Computed values

Compound  Space group  Case  Method  Remark  Result
Nb3C2  R-3c  -  PBEsol  -  density of states within about 0.2 eV of the Fermi level 0.529 states/eV per atom; shear modulus (Hill average) 138.1 GPa; Young's modulus (Hill average) 354.4 GPa; elastic constant C11 448.0 GPa; elastic constant C12 178.0 GPa; elastic constant C13 188.6 GPa
2H-zinc(II) sulfide  -  substitutional Re impurity at the Zn site (ReZn), substitution level 1/24  r2SCAN  -  lattice constant a 3.812 Å; lattice constant c 6.233 Å; mean distance from the doped site to its 4 nearest neighbours 2.317 Å; change in volume per atom 0.099 %
Cu2Sn  P4/nmm  substitutional As impurity at the Sn site (AsSn), substitution level 1/8  r2SCAN  -  density of states within about 0.4 eV of the Fermi level 0.303 states/eV per atom
TiPdTe4  P-3m1  substitutional Co impurity at the Pd site (CoPd), substitution level 1/4  PBEsol  doubtful: it includes the strain energy of another functional's geometry  substitution energy 0.3 eV
HgZn3S3Se  P3m1  substitutional In impurity at the Zn site (InZn) (site 6 of 6), substitution level 1/18  r2SCAN  -  lattice constant a 3.965 Å; lattice constant c 26.17 Å; mean distance from the doped site to its 4 nearest neighbours 2.596 Å; change in volume per atom 1.929 %
Sr6Se2Te3S  Cm  -  PET-OMAD-S (machine-learned potential)  -  shear modulus (Hill average) 24.84 GPa; Young's modulus (Hill average) 61.43 GPa; highest zone-centre vibration of the computed cell 195.4 cm⁻¹; energy of mixing from Sr3SeTe2 and Sr3SeS2 in the P-3m1 structure 16.59 meV/atom; Poisson's ratio (Hill average) 0.236; longitudinal speed of sound in a polycrystal 3.904 km/s
Y3Ir2Ga9  C2/m  neutral O interstitial, 28-atom cell  HSE12s  -  density of states within about 0.4 eV of the Fermi level 0.211 states/eV per atom
Li2AgTlCl6  R3  Ge substituting for Tl, 1 in 4  DD-PBE0  -  theoretical widest gap near the Fermi level 2.469 eV; net spin moment of the cell 1 μB; largest spin moment on one atom 0.271 μB
Ba2RuIrGa6  Fm-3m  substitutional Au impurity at the Ru site (AuRu), substitution level 1/4  MS-B86bl  -  density of states within about 0.4 eV of the Fermi level 0.375 states/eV per atom
AuBe5-type UPt5  -  -  PBEsol  -  formation energy -0.5 eV per atom
Ba4PtP  -  (001) surface slab, ≈10-Å-thick layer, indices in the ordered crystal's lattice basis  HSE06  -  theoretical band gap 0.0 eV
Rh2S3  Pbcn  (010) surface, 8.9 Å film  HSE06  doubtful: it includes the strain energy of another functional's geometry  surface energy 1.3 J/m²
Ca2NbPt3Ge4  P-4m2  neutral Pt antisite on the Ge site (PtGe) (site 2 of 3), 30-atom supercell, referenced to the pure elements  MACE-MPA-0 (machine-learned potential)  -  formation energy 0.3 eV
Ag2Al3  R-3m  neutral Ag vacancy (VAg), supercell of 35 atoms, under aluminum-rich conditions  OFR2  doubtful: it includes the strain energy of another functional's geometry  formation energy 0.6 eV
orthorhombic lanthanum titanium trioxide  -  substitutional H impurity at the O site (HO) (4-fold site), substitution level 1/24  LDA  doubtful: it includes the strain energy of another functional's geometry  substitution energy 5.5 eV
CaSn2Bi2  R-3m  -  PBEsol  -  volume 31 Å³ per atom